DFT results

r2SCAN predicts that a defect pair of a tin substitutional on nickel and a vacant nickel site in MnP-type NiSi (in the lowest-energy configuration along its migration path) (remark: a rival form or path lies close; not checked against measurements) has a P_min, lowest principal value of the elastic dipole tensor Pij (P > 0 for expansion) of 7.6 eV, an intermediate eigenvalue of the elastic dipole tensor (positive for lattice expansion) of 12.1 eV and an elastic dipole tensor, max. principal value (> 0 for expansion) of 14.9 eV. r2SCAN predicts that an interstitial arsenic atom in MgO (Fm-3m) (in the lowest-energy configuration along its migration path) (remark: not checked against measurements) has a lowest principal value of the defect elastic dipole, q = +3, Fermi energy at the valence-band maximum (expansion positive) of 31.9 eV, a P2 (principal elastic dipole components ordered P1 ≤ P2 ≤ P3, positive = expansive), q = +3, EF = E_VBM of 31.9 eV and a largest elastic dipole eigenvalue at charge +3, Fermi energy at the valence-band maximum (positive if the lattice expands) of 41.8 eV. PBEsol gives a defect pair of a bismuth substitutional on silicon and a vacant silicon site in 4H-SiC (P6_3mc) (in the lowest-energy configuration along its migration path) (remark: a rival form or path lies close; the supercell may bias an open shell's anisotropy; not checked against measurements) a lowest principal value of the defect elastic dipole, q = +1, Fermi energy at the valence-band maximum (expansion positive) of -12.0 eV, a P2 (principal elastic dipole components ordered P1 ≤ P2 ≤ P3, positive = expansive), q = +1, EF = E_VBM of 3.9 eV and a largest elastic dipole eigenvalue at charge +1, Fermi energy at the valence-band maximum (positive if the lattice expands) of 13.9 eV. HSEsol predicts that a platinum substitutional on silicon in quartz (SiO2) (P3_221) (most favourable atomic arrangement for each defect charge) (remark: a doubtful state; the supercell may bias an open shell's anisotropy; depends on the cell's size; not checked against measurements) has a lowest principal value of the defect elastic dipole, q = -1, Fermi energy at the valence-band maximum (expansion positive) of -2.5 eV, a P2 (principal elastic dipole components ordered P1 ≤ P2 ≤ P3, positive = expansive), q = -1, EF = E_VBM of 8.9 eV and a largest elastic dipole eigenvalue at charge -1, Fermi energy at the valence-band maximum (positive if the lattice expands) of 17.4 eV. HSE06 gives Ge on Zr's site in monoclinic ZrO2 (P21/c) (in its lowest form at each charge) (remark: not checked against measurements) a lowest principal value of the force dipole tensor at defect charge q = 0 (positive when it dilates the crystal) of -14.6 eV, an intermediate eigenvalue of the elastic dipole tensor in charge state 0 (positive for lattice expansion) of -5.0 eV and a largest eigenvalue of the defect force-dipole tensor at charge 0 (positive when the defect expands the lattice) of 1.6 eV. HSE06 predicts that a defect pair of an interstitial hydrogen atom and the nitrogen self-interstitial in wurtzite GaN (most favourable atomic arrangement for each defect charge) (remark: not checked against measurements) has a lowest principal value of the force dipole tensor at defect charge q = 0 (positive when it dilates the crystal) of 12.1 eV, an intermediate eigenvalue of the elastic dipole tensor in charge state 0 (positive for lattice expansion) of 13.5 eV and a largest eigenvalue of the defect force-dipole tensor at charge 0 (positive when the defect expands the lattice) of 25.0 eV. HSE06 gives a defect pair of a silicon substitutional on gallium and a vacant indium site in InGaZnO4 (P2/m) (cation-ordered cell, minimum-energy defect configuration for every charge state) (remark: not checked against measurements) a lowest principal value of the defect elastic dipole, q = -2, Fermi energy at the valence-band maximum (expansion positive) of -5.5 eV, a P2 (principal elastic dipole components ordered P1 ≤ P2 ≤ P3, positive = expansive), q = -2, EF = E_VBM of -4.4 eV and a largest elastic dipole eigenvalue at charge -2, Fermi energy at the valence-band maximum (positive if the lattice expands) of -0.7 eV. PBEsol predicts that a defect pair of a substitutional germanium dopant and a single vacancy in face-centered cubic Ir (in the lowest-energy configuration along its migration path) (remark: this method missed its lab check) has a P_min, lowest principal value of the elastic dipole tensor Pij (P > 0 for expansion) of -12.1 eV, an intermediate eigenvalue of the elastic dipole tensor (positive for lattice expansion) of -10.8 eV and an elastic dipole tensor, max. principal value (> 0 for expansion) of -10.5 eV.